First-principles data

Ti interstitial inside the layer of free-standing monolayer 2H-MoS2 | rev-vdW-DF2 (remark: the same atoms are lower as another defect; not checked against measurements) | neutral-defect formation energy with μ_Ti from hcp Ti: 3.58 eV